1. orthorhombic Y₂Cu₂Ga in Cmmm, (110) surface, 3.9 Å thick film: PBEsol density of states within about 0.2 eV of the Fermi level 0.949 states/eV per atom
2. cubic Zr₆In₂N in Fm3̄m, (111) surface, 20.6 Å thick film: r2SCAN density of states within about 0.2 eV of the Fermi level 1.189 states/eV per atom
3. monoclinic La₃Cu₂Zn₇ in C2/m, (100) surface, 4.4 Å thick film: HSE06 density of states within about 0.2 eV of the Fermi level 0.741 states/eV per atom
4. hexagonal Zr₄InGeN₂ in P6̄m2, (112̄0) surface, 8.1 Å thick film: PBEsol density of states within about 0.2 eV of the Fermi level 0.538 states/eV per atom
5. monoclinic Zr₃Nb₂N₅ in C2/m, (110) surface, 12.0 Å thick film: BEEF-vdW density of states within about 0.2 eV of the Fermi level 0.364 states/eV per atom
6. tetragonal TbCo₂B₂ in I4/mmm, (100) surface, 3.5 Å thick film: PBEsol (remark: not the ground state) density of states within about 0.2 eV of the Fermi level 2.276 states/eV per atom, spin polarisation near the Fermi level -76.00 %, largest spin moment on one atom 5.783 μB
7. YbIn₃, (111)-oriented film, approximately 8 Å thick, with Pb on the outermost In sites: WC (remark: doubtful) density of states within about 0.2 eV of the Fermi level 0.703 states/eV per atom
8. orthorhombic SrAg₂GaSn in Imm2: HSE06 density of states within about 0.2 eV of the Fermi level 0.408 states/eV per atom
9. tetragonal Nb₈Ni in I4/mmm, (110) surface, 13.5 Å thick film: r2SCAN density of states within about 0.2 eV of the Fermi level 1.125 states/eV per atom
10. tetragonal ScGeO in P4/nmm: WC density of states within about 0.2 eV of the Fermi level 0.197 states/eV per atom
11. orthorhombic Ti₂AlO₅ in Cmcm, (001) surface, 9.7 Å thick film: r2SCAN+D3(BJ) density of states within about 0.2 eV of the Fermi level 0.472 states/eV per atom
12. triclinic ordered TiTa₀.₅Nb₁.₅ in P1̄, (100) surface, 10.4 Å thick film: HSE06 density of states within about 0.2 eV of the Fermi level 0.914 states/eV per atom
13. MoCo2Pt in I-4m2, (100) surface, 3.7 Å film: r2SCAN (remark: doubtful: the run may have ended in a false, metastable or unconverged electronic or spin state) density of states within about 0.2 eV of the Fermi level 1.007 states/eV per atom, spin polarisation near the Fermi level -29.61 %
14. BaMnCoP₂, (100)-oriented film, approximately 8 Å thick, with Ni on the outermost Mn sites: r2SCAN (remark: doubtful) density of states within about 0.2 eV of the Fermi level 0.404 states/eV per atom, spin polarisation near the Fermi level -20.72 %, largest spin moment on one atom 2.902 μB
15. Ag2Cu3Al in P2/m: r2SCAN+SOC density of states within about 0.2 eV of the Fermi level 0.262 states/eV per atom
16. Pd2In in Pnma, (010) surface, 6.3 Å film: r2SCAN density of states within about 0.2 eV of the Fermi level 0.431 states/eV per atom
17. tetragonal MoMn₂Al in P4/mmm, (110) surface, 4.2 Å thick film: vdW-DF-C09 (remark: doubtful) density of states within about 0.2 eV of the Fermi level 0.664 states/eV per atom, spin polarisation near the Fermi level -16.28 %, largest spin moment on one atom 1.874 μB
18. tetragonal ZrTiPdIn in P4mm, (110) surface, 6.4 Å thick film: HSE06 density of states within about 0.2 eV of the Fermi level 0.472 states/eV per atom
19. tetragonal Ti₄CSb₂ in I4/mmm: r2SCAN+SOC density of states within about 0.2 eV of the Fermi level 0.884 states/eV per atom
20. monoclinic Zr₃Ta₂C₅ in C2/m, (100) surface, 18.7 Å thick film: HSEsol density of states within about 0.2 eV of the Fermi level 0.272 states/eV per atom
21. trigonal Ti₅V₇ in P3̄m1, (101̄0) surface, 4.3 Å thick film: HSE06 density of states within about 0.2 eV of the Fermi level 0.942 states/eV per atom
22. CaAgGe₂, (010)-oriented film, ≈8-Å-thick layer with the outermost Ag substituted by Cu, indices in the ordered crystal's lattice basis: r2SCAN density of states within about 0.2 eV of the Fermi level 0.496 states/eV per atom
23. tetragonal Pd₇SnGe₂ in I4/mmm, (100) surface, 8.0 Å thick film: rev-vdW-DF2 density of states within about 0.2 eV of the Fermi level 0.450 states/eV per atom
24. tetragonal Ni₄Cu₄Zn in I4/mmm, (001) surface, 5.3 Å thick film: HSE06 density of states within about 0.2 eV of the Fermi level 0.425 states/eV per atom
25. tetragonal RhCu₄Zn₅ in P4/mmm: r2SCAN+SOC density of states within about 0.2 eV of the Fermi level 0.261 states/eV per atom
26. monoclinic Sc₅MoN₆ in C2/m, (010) surface, 4.7 Å thick film: r2SCAN+SOC density of states within about 0.2 eV of the Fermi level 0.497 states/eV per atom
27. trigonal AuSnBi in P3m1, (112̄0) surface, 6.3 Å thick film: r2SCAN density of states within about 0.2 eV of the Fermi level 0.461 states/eV per atom
28. Ti4Fe in I4/m, (100) surface, 14.1 Å film: PBEsol density of states within about 0.2 eV of the Fermi level 1.256 states/eV per atom
29. Zr2Ta3C5 in I4/mmm, (001) surface, 11.3 Å film: optB86b-vdW density of states within about 0.2 eV of the Fermi level 0.319 states/eV per atom
30. tetragonal Ti₄FeNi in P4/mmm, (110) surface, 8.4 Å thick film: PBEsol density of states within about 0.2 eV of the Fermi level 1.149 states/eV per atom
31. Pd6Sn2Si, (10-10) film, about 12 Å thick (on the ordered crystal's own axes), with Pt for the outermost Pd: HISS+SOC density of states within about 0.2 eV of the Fermi level 0.214 states/eV per atom
32. trigonal MnFePdNi in P3m1, (112̄0) surface, 3.8 Å thick film: HSE06 density of states within about 0.2 eV of the Fermi level 0.213 states/eV per atom, spin polarisation near the Fermi level -8.66 %, largest spin moment on one atom 4.147 μB